Computed values

* Cu2ZnSiS2Te2 (space group C2), -0.75% biaxial strain in the (001) plane: DFT (PBEsol) wavenumber of the lowest-lying optical phonon at the Brillouin zone centre (negative if imaginary) 62.95 cm^-1
* AlB2N3 (space group I-4m2, tetragonal), at 3 GPa: r2SCAN meta-GGA wavenumber of the lowest-lying optical phonon at the Brillouin zone centre (negative if imaginary) 344.9 cm^-1, direction-averaged lattice contribution to the thermal conductivity at room temperature 196.0 W m-1 K-1, κ_lat ⊥ c at room temperature 226.4 W m-1 K-1, average lattice thermal conductivity of the isotopically pure crystal at room temperature 211.1 W m-1 K-1
* Ba2AuAs (space group R-3m): r2SCAN meta-GGA wavenumber of the lowest-lying optical phonon at the Brillouin zone centre (negative if imaginary) 53.13 cm^-1, direction-averaged lattice contribution to the thermal conductivity at room temperature 1.206 W m-1 K-1, κ_lat ⊥ c at room temperature 1.306 W m-1 K-1, c-axis lattice thermal conductivity at room temperature 1.008 W m-1 K-1, average lattice thermal conductivity of the isotopically pure crystal at room temperature 1.207 W m-1 K-1
* rubidium actinium lanthanum selenide Rb2AcLaSe4 (space group P2/m, monoclinic): r2SCAN meta-GGA wavenumber of the lowest-lying optical phonon at the Brillouin zone centre (negative if imaginary) 50.46 cm^-1, relative permittivity εr (electronic contribution, averaged over directions) 4.566, directionally averaged long-wavelength refractive index 2.137
* Rh3Ga2Al intermetallic (space group P4/mmm, tetragonal): PET-OMat-S (machine-learned potential) wavenumber of the lowest-lying optical phonon at the Brillouin zone centre (negative if imaginary) 84.38 cm^-1
* In2Al2N3As (space group Cmm2, orthorhombic), at 3 GPa: r2SCAN meta-GGA wavenumber of the lowest-lying optical phonon at the Brillouin zone centre (negative if imaginary) 91.50 cm^-1
* strontium magnesium phosphide SrMg2P2 (space group I4/mmm, tetragonal): MACE-MPA-0 (machine-learned potential) wavenumber of the lowest-lying optical phonon at the Brillouin zone centre (negative if imaginary) 27.65 cm^-1
* CuInAl3GaO8 (space group R3m): SevenNet-0 (machine-learned potential) wavenumber of the lowest-lying optical phonon at the Brillouin zone centre (negative if imaginary) 96.66 cm^-1
* Ca2N2S (space group C2/c): DFT-LDA wavenumber of the lowest-lying optical phonon at the Brillouin zone centre (negative if imaginary) 102.0 cm^-1
* LaScPt2Zn intermetallic (space group I-4m2, tetragonal), +3% biaxial strain in the (001) plane, other dimensions held: HSEsol wavenumber of the lowest-lying optical phonon at the Brillouin zone centre (negative if imaginary) 62.63 cm^-1
* LaCu2BiO2Se2 (space group P4mm, tetragonal), +0.5% biaxial strain in the (100) plane: MACE-MPA-0 (machine-learned potential) wavenumber of the lowest-lying optical phonon at the Brillouin zone centre (negative if imaginary) 21.67 cm^-1
* La2PtGa intermetallic (space group Amm2, orthorhombic): DFT (PBEsol) wavenumber of the lowest-lying optical phonon at the Brillouin zone centre (negative if imaginary) 65.34 cm^-1